DFT results

Q: What does r²SCAN+rVV10 give for BaP (space group P6̄2m, #189)?
A: The volume is 33 Å³/atom.

Q: What does r²SCAN give for Mg₄Ir₇As₆ (space group Im3̄m, #229)?
A: The mean linear thermal expansion (100 K) is 7.3 ppm/K, the mean linear thermal expansion (200 K) is 10.0 ppm/K, the mean linear thermal expansion (300 K) is 10.7 ppm/K, the mean linear thermal expansion (400 K) is 11.0 ppm/K, the mean linear thermal expansion (500 K) is 11.2 ppm/K and the mean linear thermal expansion (700 K) is 11.3 ppm/K.

Q: What does r²SCAN+rVV10 give for Te2SO7 (space group Pmn21) (at 300 K)?
A: The frequency below which heat is carried (50%) is 41 cm-1 and the frequency below which heat is carried (90%) is 250 cm-1.

Q: What does HSE give for Cu₂In₂SiS₆ (space group Cc, #9)?
A: The electronic permittivity is 6.35, the refractive index is 2.52, the birefringence is 0.072, the reflectance below the gap is 0.186 and the electronic polarisability is 35.0 Å³ per formula unit.

Task: estimate the r²SCAN result for phase III potassium nitrate.
Answer: mean phonon frequency (K) 122 cm-1, mean phonon frequency (N) 933 cm-1 and mean phonon frequency (O) 450 cm-1

Q: What does r²SCAN give for Cu2BS3 (space group Cc)?
A: The highest phonon frequency is 673 cm-1, the mean phonon frequency is 293 cm-1, the Debye temperature of the mean phonon frequency is 562 K, the widest phonon gap is 92 cm-1, the zero point energy is 54.5 meV/atom and the isochoric specific heat at 298 K is 0.528 J/(g K).

Q: What does r²SCAN+SOC give for LaY2N3 (space group C2/m) (remark: The undoped crystal's own electrons and holes change the coefficient by 10 μV/K or more up to 10¹⁸ per cm³ at 600 K and up to 10¹⁹ at 900 K, and the second set's often at heavier doping and lower temperature too. Those values, of which some even have their sign reversed, hang on the gap, and on giving electrons and holes the same relaxation time. r2SCAN usually makes a gap too narrow. HSE06 gives these bands a gap of 1.04 eV)?
A: The undoped conductivity over relaxation time (third, 300 K) is 3.5e-05 ×10¹⁸ per Ω m s, the undoped conductivity over relaxation time (third, 600 K) is 0.043 ×10¹⁸ per Ω m s and the undoped conductivity over relaxation time (third, 900 K) is 0.58 ×10¹⁸ per Ω m s.

Q: What does r²SCAN give for ZnAl2Se2S2 (space group C2) (at 600 K)?
A: The frequency below which heat is carried in 100 nm grains (50%) is 56 cm-1 and the frequency below which heat is carried in 100 nm grains (90%) is 112 cm-1.